With HSE06+SOC, we obtain for conduction-band electrons in SbSeO3F [P21/m] a thermopower S with 1e+18 carriers/cm³ at 900 K of -779 μV K⁻¹, a thermopower S with 1e+19 carriers/cm³ at 900 K of -581 μV K⁻¹, a thermopower S with 1e+20 carriers/cm³ at 900 K of -383 μV K⁻¹ and a thermopower S with 1e+21 carriers/cm³ at 900 K of -187 μV K⁻¹.
Calculations on conduction-band electrons in La2O2Se [P-3m1] with HSE06+SOC yield a thermopower S with 1e+18 carriers/cm³ at 900 K of -703 μV K⁻¹, a thermopower S with 1e+19 carriers/cm³ at 900 K of -505 μV K⁻¹, a thermopower S with 1e+20 carriers/cm³ at 900 K of -312 μV K⁻¹ and a thermopower S with 1e+21 carriers/cm³ at 900 K of -148 μV K⁻¹.
With HSE06+SOC, we obtain for holes in CaP2N4 [Cc] a thermopower S with 1e+18 carriers/cm³ at 900 K of 743 μV K⁻¹, a thermopower S with 1e+19 carriers/cm³ at 900 K of 545 μV K⁻¹, a thermopower S with 1e+20 carriers/cm³ at 900 K of 347 μV K⁻¹ and a thermopower S with 1e+21 carriers/cm³ at 900 K of 150 μV K⁻¹.
With r²SCAN+SOC, we obtain for conduction-band electrons in RbZnH2Se2O6Cl [P2/c] a thermopower S with 1e+18 carriers/cm³ at 900 K of -712 μV K⁻¹, a thermopower S with 1e+19 carriers/cm³ at 900 K of -514 μV K⁻¹, a thermopower S with 1e+20 carriers/cm³ at 900 K of -320 μV K⁻¹ and a thermopower S with 1e+21 carriers/cm³ at 900 K of -153 μV K⁻¹.
With HSE06+SOC, we obtain for holes in C3H8CaNO7P [P21] (remark: The holes are so heavy that they may hop rather than move in bands, which the calculation assumes) a thermopower S with 1e+18 carriers/cm³ at 900 K of 812 μV K⁻¹, a thermopower S with 1e+19 carriers/cm³ at 900 K of 614 μV K⁻¹, a thermopower S with 1e+20 carriers/cm³ at 900 K of 415 μV K⁻¹ and a thermopower S with 1e+21 carriers/cm³ at 900 K of 214 μV K⁻¹.
Calculations on p-type conduction in YTe2 [P4/nmm] with r²SCAN+SOC (remark: The undoped crystal's own electrons and holes change the coefficient by 10 μV/K or more up to 10²⁰ per cm³ at 300 K, up to 10²¹ at 600 K and up to 10²¹ at 900 K, and the second set's often at heavier doping and lower temperature too. Those values hang on the overlap, and on giving electrons and holes the same relaxation time. r2SCAN can close a real gap) yield a thermopower S with 1e+18 carriers/cm³ at 900 K of 2 μV K⁻¹, a thermopower S with 1e+19 carriers/cm³ at 900 K of 2 μV K⁻¹, a thermopower S with 1e+20 carriers/cm³ at 900 K of 2 μV K⁻¹ and a thermopower S with 1e+21 carriers/cm³ at 900 K of 0 μV K⁻¹.
Calculations on holes in CuCo4GaS8 [F-43m] with r²SCAN+SOC (remark: The undoped crystal's own electrons and holes change the coefficient by 10 μV/K or more up to 10¹⁸ per cm³ at 600 K and up to 10²⁰ at 900 K, and the second set's often at heavier doping and lower temperature too. Those values, of which some even have their sign reversed, hang on the gap, and on giving electrons and holes the same relaxation time. r2SCAN usually makes a gap too narrow. HSE06 gives these bands a gap of 1.56 eV) yield a thermopower S with 1e+18 carriers/cm³ at 900 K of -368 μV K⁻¹, a thermopower S with 1e+19 carriers/cm³ at 900 K of -94 μV K⁻¹, a thermopower S with 1e+20 carriers/cm³ at 900 K of 442 μV K⁻¹ and a thermopower S with 1e+21 carriers/cm³ at 900 K of 271 μV K⁻¹.
Calculations on conduction-band electrons in matlockite-type TbOCl with r²SCAN+SOC yield a thermopower S with 1e+18 carriers/cm³ at 900 K of -627 μV K⁻¹, a thermopower S with 1e+19 carriers/cm³ at 900 K of -431 μV K⁻¹, a thermopower S with 1e+20 carriers/cm³ at 900 K of -261 μV K⁻¹ and a thermopower S with 1e+21 carriers/cm³ at 900 K of -178 μV K⁻¹.